First-principles data

silver vanadium selenide (Ag3VSe4) (P-43m, cubic), neutral native Ag interstitial, pure-element reservoirs, 32-atom supercell
functional: DFT (r2SCAN)
formation energy: 0.68 eV

SnGe3Si2N8 (R-3m, rhombohedral), neutral Si-site vacancy, cell size N_atoms = 56
functional: hybrid DFT (HSE06)
calculated widest gap near the Fermi level: 1.408 eV
calculated gap between filled and empty levels: 0.000 eV
net spin moment of the cell: 3.998 μB
largest spin moment on one atom: 0.533 μB

AlB4N5 (Imm2, orthorhombic), neutral Al-site vacancy, pure-element reservoirs, 50-atom supercell
functional: DFT (PBEsol)
formation energy: 5.40 eV

Cd4SnS4Se (Cm), neutral S vacancy (site 3 of 4), 30-atom cell
functional: DFT (PBEsol)
density of states within about 0.4 eV of the Fermi level: 0.159 states/eV per atom

ordered Si0.5Sn0.5 (C2, monoclinic), (100)-oriented surface, 8.5 Å layer with hydrogen surface passivation
functional: vdW-DF3-opt1
calculated band gap: 1.64 eV

calcium magnesium indium oxide (Ca2MgInO) (P4/mmm, tetragonal)
functional: r2SCAN+D3(BJ)
formation energy: -1.47 eV/atom

GeTe (germanium monotelluride) (P3m1, trigonal), 2D sheet, 2 ML
functional: hybrid DFT (HSE06)
remark: doubtful
ionization energy: 5.28 eV

Bi2Sb2Te3 (R-3m, rhombohedral), (11-20)-oriented surface, film 8.7 angstroms in thickness
functional: HISS
calculated band gap: 0.42 eV

α-Pt3Nb, (100)-oriented surface, film 9.1 angstroms in thickness
functional: hybrid DFT (HSE06)
density of states within about 0.2 eV of the Fermi level: 0.448 states/eV per atom

hafnium palladium antimonide (HfPdSb) (Pnma, orthorhombic), (010)-oriented surface, film 10.9 angstroms in thickness
functional: DFT (PBEsol)
density of states within about 0.2 eV of the Fermi level: 0.583 states/eV per atom

lanthanum gallium aluminum oxide (La3GaAl4O12) (Cm, monoclinic)
functional: DFT (r2SCAN)
volume: 13.2 Å³/atom

CsCl-type CaHg (Pm-3m)
functional: DFT (PBEsol)
density of states within about 0.2 eV of the Fermi level: 0.588 states/eV per atom
mean Fermi velocity: 7.588 10⁵ m/s

tetragonal stannous oxide
functional: HSE06+D3(BJ)
density of states within about 0.4 eV of the Fermi level: 0.032 states/eV per atom

Ta8Au (I4/mmm), (110) surface, 6.8 Å film
functional: DFT (r2SCAN)
mean distance to the nearest neighbour: 2.803 Å
distance between the film's outermost nuclei: 4.550 Å
shortest distance between two atoms: 2.784 Å

silver tin antimonide (Ag4SnSb) (P4/mmm, tetragonal), (110)-oriented surface, film 10.5 angstroms in thickness
functional: vdW-DF3-opt1
work function: 4.62 eV

LiO8 (P-1)
functional: r2SCAN+D3(BJ)
remark: doubtful: a missing or small moment may come from starting with too little spin, or none
density of states within about 0.4 eV of the Fermi level: 0.296 states/eV per atom